{"formula": "intermetallic Y6Ni2Pd", "sg": "Immm", "xc": "r2SCAN meta-GGA", "unscreened Drude plasma energy [eV]": 1.61, "minimum principal-axis bare plasma energy ħω_p,min [eV]": 1.35, "lowest-energy plasmon [eV]": 12.31, "Q_LSP (−ε′/ε″) at 633 nm": 0.15, "αs (opaque sample) [%]": 43, "visible transmittance T_vis at a film thickness of 10 nm [%]": 26}
{"formula": "calcium rhodium zinc germanide Ca2RhZn3Ge4", "sg": "P-4m2", "xc": "r2SCAN meta-GGA", "unscreened Drude plasma energy [eV]": 5.08, "minimum principal-axis bare plasma energy ħω_p,min [eV]": 3.75, "lowest-energy plasmon [eV]": 14.57, "Q_LSP (−ε′/ε″) at 633 nm": 0.17, "αs (opaque sample) [%]": 36, "visible transmittance T_vis at a film thickness of 10 nm [%]": 32}
{"formula": "strontium gallium germanide SrGaGe3", "sg": "P21/m", "xc": "r2SCAN meta-GGA", "unscreened Drude plasma energy [eV]": 3.30, "minimum principal-axis bare plasma energy ħω_p,min [eV]": 2.86, "lowest-energy plasmon [eV]": 14.32, "αs (opaque sample) [%]": 54, "visible transmittance T_vis at a film thickness of 10 nm [%]": 24, "width of the hyperbolic region [eV]": 0.02}
{"formula": "Na2CuSe2", "sg": "Cmc21", "xc": "r2SCAN meta-GGA", "unscreened Drude plasma energy [eV]": 2.15, "minimum principal-axis bare plasma energy ħω_p,min [eV]": 1.21, "lowest-energy plasmon [eV]": 1.71, "optical transparency window width ΔE above the plasmon [eV]": 0.12, "αs (opaque sample) [%]": 70, "visible transmittance T_vis at a film thickness of 10 nm [%]": 81}
{"formula": "yttrium magnesium iridium silicide Y2MgIr4Si3", "sg": "P-4m2", "xc": "r2SCAN meta-GGA", "unscreened Drude plasma energy [eV]": 3.97, "minimum principal-axis bare plasma energy ħω_p,min [eV]": 3.69, "lowest-energy plasmon [eV]": 19.05, "αs (opaque sample) [%]": 46, "visible transmittance T_vis at a film thickness of 10 nm [%]": 26, "width of the hyperbolic region [eV]": 0.00}
{"formula": "intermetallic Ti2WZn", "sg": "P4/mmm", "xc": "r2SCAN meta-GGA", "unscreened Drude plasma energy [eV]": 4.43, "minimum principal-axis bare plasma energy ħω_p,min [eV]": 3.68, "lowest-energy plasmon [eV]": 15.48, "αs (opaque sample) [%]": 44, "visible transmittance T_vis at a film thickness of 10 nm [%]": 21, "width of the hyperbolic region [eV]": 0.00}
{"formula": "intermetallic Mg4IrAg2", "sg": "R-3m", "xc": "r2SCAN meta-GGA", "unscreened Drude plasma energy [eV]": 5.34, "minimum principal-axis bare plasma energy ħω_p,min [eV]": 4.58, "lowest-energy plasmon [eV]": 10.77, "Q_LSP (−ε′/ε″) at 633 nm": 0.16, "αs (opaque sample) [%]": 34, "visible transmittance T_vis at a film thickness of 10 nm [%]": 21}
{"formula": "intermetallic RhAgZn2", "sg": "P4/mmm", "xc": "r2SCAN meta-GGA", "unscreened Drude plasma energy [eV]": 4.95, "minimum principal-axis bare plasma energy ħω_p,min [eV]": 4.62, "lowest-energy plasmon [eV]": 13.06, "αs (opaque sample) [%]": 43, "visible transmittance T_vis at a film thickness of 10 nm [%]": 28, "width of the hyperbolic region [eV]": 0.00}
{"formula": "intermetallic TaFeRhZn", "sg": "F-43m", "xc": "r2SCAN meta-GGA", "unscreened Drude plasma energy [eV]": 2.27, "lowest-energy plasmon [eV]": 16.25, "αs (opaque sample) [%]": 46, "visible transmittance T_vis at a film thickness of 10 nm [%]": 22, "interband ε2 averaged over 800–2500 nm": 35}
{"formula": "intermetallic PdAg5Zn6", "sg": "Immm", "xc": "r2SCAN meta-GGA", "unscreened Drude plasma energy [eV]": 8.55, "minimum principal-axis bare plasma energy ħω_p,min [eV]": 8.06, "Q_LSP (−ε′/ε″) at 633 nm": 7.5, "αs (opaque sample) [%]": 16, "visible transmittance T_vis at a film thickness of 10 nm [%]": 61, "width of the hyperbolic region [eV]": 0.00}
{"formula": "intermetallic CaHfAu4", "sg": "P4/mmm", "xc": "r2SCAN meta-GGA", "unscreened Drude plasma energy [eV]": 3.95, "minimum principal-axis bare plasma energy ħω_p,min [eV]": 3.07, "lowest-energy plasmon [eV]": 10.52, "Q_LSP (−ε′/ε″) at 633 nm": 0.12, "αs (opaque sample) [%]": 48, "visible transmittance T_vis at a film thickness of 10 nm [%]": 37}
{"formula": "intermetallic ZnGa4Al7", "sg": "P-3m1", "xc": "r2SCAN meta-GGA", "unscreened Drude plasma energy [eV]": 10.48, "minimum principal-axis bare plasma energy ħω_p,min [eV]": 10.43, "lowest-energy plasmon [eV]": 14.89, "Q_LSP (−ε′/ε″) at 633 nm": 2.3, "αs (opaque sample) [%]": 8, "visible transmittance T_vis at a film thickness of 10 nm [%]": 7}
{"formula": "intermetallic Cu5Al", "sg": "Amm2", "xc": "r2SCAN meta-GGA", "unscreened Drude plasma energy [eV]": 6.87, "minimum principal-axis bare plasma energy ħω_p,min [eV]": 5.87, "lowest-energy plasmon [eV]": 13.54, "Q_LSP (−ε′/ε″) at 633 nm": 1.4, "αs (opaque sample) [%]": 23, "visible transmittance T_vis at a film thickness of 10 nm [%]": 31}
{"formula": "hafnium aluminum arsenide Hf4AlAs", "sg": "I422", "xc": "r2SCAN meta-GGA", "unscreened Drude plasma energy [eV]": 2.87, "minimum principal-axis bare plasma energy ħω_p,min [eV]": 2.53, "lowest-energy plasmon [eV]": 18.87, "αs (opaque sample) [%]": 47, "visible transmittance T_vis at a film thickness of 10 nm [%]": 25, "width of the hyperbolic region [eV]": 0.00}
{"formula": "intermetallic Ta5Tc4Os", "sg": "P4/mmm", "xc": "r2SCAN meta-GGA", "unscreened Drude plasma energy [eV]": 4.47, "minimum principal-axis bare plasma energy ħω_p,min [eV]": 3.71, "lowest-energy plasmon [eV]": 15.91, "αs (opaque sample) [%]": 44, "visible transmittance T_vis at a film thickness of 10 nm [%]": 9, "width of the hyperbolic region [eV]": 0.00}
{"formula": "Sr2Pd4P3", "sg": "I-4m2", "xc": "r2SCAN meta-GGA", "unscreened Drude plasma energy [eV]": 3.33, "minimum principal-axis bare plasma energy ħω_p,min [eV]": 1.96, "lowest-energy plasmon [eV]": 14.20, "Q_LSP (−ε′/ε″) at 633 nm": 0.12, "αs (opaque sample) [%]": 50, "visible transmittance T_vis at a film thickness of 10 nm [%]": 39}
{"formula": "ordered Hf0.25Zr0.75N", "sg": "R-3m", "xc": "r2SCAN meta-GGA", "unscreened Drude plasma energy [eV]": 8.06, "minimum principal-axis bare plasma energy ħω_p,min [eV]": 7.62, "lowest-energy plasmon [eV]": 3.32, "optical transparency window width ΔE above the plasmon [eV]": 0.15, "Q_LSP (−ε′/ε″) at 633 nm": 10, "αs (opaque sample) [%]": 10}
{"formula": "As2La4SeSi", "sg": "P2/m", "xc": "r2SCAN+rVV10", "unscreened Drude plasma energy [eV]": 1.55, "minimum principal-axis bare plasma energy ħω_p,min [eV]": 1.33, "lowest-energy plasmon [eV]": 12.50, "αs (opaque sample) [%]": 65, "visible transmittance T_vis at a film thickness of 10 nm [%]": 50, "width of the hyperbolic region [eV]": 0.00}
{"formula": "intermetallic SrRhAl9", "sg": "P63/mmc", "xc": "r2SCAN meta-GGA", "unscreened Drude plasma energy [eV]": 4.04, "lowest-energy plasmon [eV]": 15.13, "Q_LSP (−ε′/ε″) at 633 nm": 0.26, "αs (opaque sample) [%]": 34, "visible transmittance T_vis at a film thickness of 10 nm [%]": 15, "width of the hyperbolic region [eV]": 0.00}
{"formula": "intermetallic Ta4Cr", "sg": "I4/m", "xc": "r2SCAN meta-GGA", "unscreened Drude plasma energy [eV]": 5.38, "minimum principal-axis bare plasma energy ħω_p,min [eV]": 4.61, "lowest-energy plasmon [eV]": 21.92, "αs (opaque sample) [%]": 37, "visible transmittance T_vis at a film thickness of 10 nm [%]": 23, "width of the hyperbolic region [eV]": 0.00}
{"formula": "TiCu5Ga2", "sg": "P4/mmm", "xc": "r2SCAN meta-GGA", "unscreened Drude plasma energy [eV]": 4.43, "minimum principal-axis bare plasma energy ħω_p,min [eV]": 4.24, "lowest-energy plasmon [eV]": 14.82, "αs (opaque sample) [%]": 44, "visible transmittance T_vis at a film thickness of 10 nm [%]": 24, "width of the hyperbolic region [eV]": 0.00}
{"formula": "intermetallic Sr3Mg9Zn2", "sg": "Immm", "xc": "r2SCAN meta-GGA", "unscreened Drude plasma energy [eV]": 4.13, "minimum principal-axis bare plasma energy ħω_p,min [eV]": 3.63, "lowest-energy plasmon [eV]": 9.89, "Q_LSP (−ε′/ε″) at 633 nm": 1.2, "αs (opaque sample) [%]": 25, "visible transmittance T_vis at a film thickness of 10 nm [%]": 34}
{"formula": "yttrium hafnium nitride YHf2N3", "sg": "P-3m1", "xc": "r2SCAN meta-GGA", "unscreened Drude plasma energy [eV]": 6.83, "lowest-energy plasmon [eV]": 2.85, "optical transparency window width ΔE above the plasmon [eV]": 0.24, "Q_LSP (−ε′/ε″) at 633 nm": 6.9, "αs (opaque sample) [%]": 17, "visible transmittance T_vis at a film thickness of 10 nm [%]": 79}
{"formula": "intermetallic ScHfZnAl", "sg": "F-43m", "xc": "r2SCAN meta-GGA", "unscreened Drude plasma energy [eV]": 2.86, "lowest-energy plasmon [eV]": 5.38, "Q_LSP (−ε′/ε″) at 633 nm": 0.03, "αs (opaque sample) [%]": 43, "visible transmittance T_vis at a film thickness of 10 nm [%]": 21, "interband ε2 averaged over 800–2500 nm": 32}